Crystal & Space group & System & Functional & Remark & Result \\
\hline
gaseous SH(NEt2) & - & name: (diethylamido)hydridosulfur & ωB97M-V//ωB97X-D3(BJ) & - & S 3p share of the extra electron's orbital in the fragmented anion 93 %; root-mean-square radius of the extra electron's orbital in the fragmented anion 1.7 Å \\
otherwise hydrogen-covered (0001) surface of GaN in its (2 × 2) reconstruction with nitrogen adatoms & - & reaction CH3* → CH3(g) (desorption of a radical) at a surface N adatom, Ga-H at a neighbouring site, 1.05 nm² periodic surface cell & rev-vdW-DF2//r2SCAN+rVV10 & not checked against measurements & desorption energy 4.01 eV \\
electron-impact dissociative attachment of InFCl2 gas forming InCl2 and F⁻ & - & - & CCSD(T)//ωB97X-D3(BJ) & not checked against measurements & thermochemical threshold energy at 0 K 1.20 eV \\
3C-SiC & F-43m & Fe migration by the interstitial mechanism, path: the lowest for long-range travel, charge 0 & r²SCAN & not checked against measurements & lowest principal value of the saddle's elastic dipole less the ground state's orientation average (positive if it expands the crystal) -6.9 eV; middle principal value of the saddle's elastic dipole less the ground state's orientation average (positive if it expands the crystal) 6.5 eV; highest principal value of the saddle's elastic dipole less the ground state's orientation average (positive if it expands the crystal) 23.1 eV \\